Formula; Symmetry; System; Functional; Remark; Result
tetragonal CaMgHf2O6; P42/nmc; -; HSE; -; theoretical least direct gap 6.12 eV
tetragonal NdCuGe; I41md; -; r²SCAN; "4f moments left out; the magnetic order is undecided"; "largest atomic moment 0.06 μB; magnetisation 0.04 T; size of the spin polarisation at Fermi level 17 %"
monoclinic CaRhO3; P21/m; -; r²SCAN; -; "density 5.69 g/cm³; energy above competing phases -23 meV/atom; cohesive energy 5.13 eV/atom; states at Fermi level 0.20 per eV per atom"
tetragonal Al12C5S8; I-4; -; a fit to the RPA's screening (on r2SCAN's bands); -; inverse range of the screening 1.28 Å⁻¹
CuMg(SO4)F; P-1; -; r²SCAN; -; "density 3.59 g/cm³; energy above competing phases 83 meV/atom; cohesive energy 4.50 eV/atom"
Sr5LaV2O7N3; P21; -; r²SCAN; -; bulk modulus 58 GPa
CuAu-ordered CuAlSe2; P-4m2; -; diffusion Monte Carlo on cohesion (with LDA's fixed nodes); -; cohesive energy by diffusion Monte Carlo 3.70 eV per atom
orthorhombic BaSc2Te4(100) surface; Pnma; -; r²SCAN; -; surface energy 0.43 J/m²
hexagonal MgTi36SnSi16N18; P-6m2; -; r²SCAN; -; "density 4.77 g/cm³; energy above competing phases 78 meV/atom; cohesive energy 5.93 eV/atom; states at Fermi level 0.35 per eV per atom"
rhombohedral Tl3AsSe3(10-11) surface; R3m; -; r2SCAN+rVV10; -; surface energy 0.23 J/m²
ZrGe8Si3Se24; P1; (110) surface; r2SCAN+rVV10; perhaps lowered by a distortion; surface energy 0.54 J/m²
orthorhombic MgScO(BO3); Pnma; (110) facet; r2SCAN+rVV10; -; surface energy 1.21 J/m²
Y2Si2O7; Fd-3m; (110) surface; r²SCAN; -; surface energy 1.04 J/m²
cubic Ba8Zn4TaW3O24(221) surface; Pm-3m; -; r²SCAN; -; surface energy 1.06 J/m²
trigonal ZnB6N6(0001) surface; P31m; -; r²SCAN; -; surface energy 0.01 J/m²
SrAgAuSnS4; I-4; -; r2SCAN+rVV10; -; volume 23.2 Å³ per atom
monoclinic Zr2Ta4C5; C2/m; -; r²SCAN; -; magnetic moment 0.00 μB per atom
tetragonal InTe; -; -; the RPA on formation and cohesion (on r2SCAN's orbitals); -; cohesive energy by the RPA 2.73 eV per atom
rhombohedral TiGeO3; R-3; -; r2SCAN+U+rVV10; -; formation energy -2.45 eV per atom
Li5NbO5; C2/m; (110) surface; r²SCAN; -; surface energy 0.71 J/m²
monoclinic Sr2La4Ni7Ru5; C2/m; -; r²SCAN; -; magnetic moment 0.00 μB per atom
rhombohedral SrSn2Bi(10-14) surface; R-3m; -; r²SCAN; -; surface energy 0.36 J/m²
monoclinic LiReO3; P2/c; -; r²SCAN; -; "shear modulus 82 GPa; Young's modulus 206 GPa"
hexagonal K2Zn3Bi3; P63/mcm; -; r2SCAN+rVV10; -; formation energy -0.09 eV per atom
rhombohedral BeCo2Al6O12; R-3m; neutral O-site vacancy, O-rich growth conditions; r2SCAN+U; -; formation energy 6.44 eV
orthorhombic Al2Si34C35O; Pmm2; -; HSE; -; theoretical band gap 2.10 eV
Mn4NiTe2; I4/mcm; -; r²SCAN; -; "density 6.54 g/cm³; energy above competing phases 149 meV/atom; cohesive energy 3.44 eV/atom; states at Fermi level 0.16 per eV per atom"
tetragonal ScSbO4; I41md; -; r2SCAN+rVV10; -; "density-of-states mass of the electrons 0.37 mₑ; density-of-states mass of the holes 1.82 mₑ; electrons' least distance to the next band, among the states near their edge 1.71 eV; electron mass in the lightest direction 0.32 mₑ; electron mass in the heaviest direction 0.41 mₑ; distance from the electrons' edge to the other spin's 0.00 eV"
monoclinic SnSiF6; C2/c; -; r2SCAN+rVV10; -; "shear modulus 24 GPa; Young's modulus 59 GPa"
tetragonal CdSnBi2(101) surface; I-42d; -; r2SCAN+rVV10; -; surface energy 0.48 J/m²
RuPt; R-3m; -; r²SCAN; -; volume 14.4 Å³ per atom
orthorhombic Cu3Sb2Te3(100) surface; Pmmn; -; r²SCAN; -; surface energy 0.39 J/m²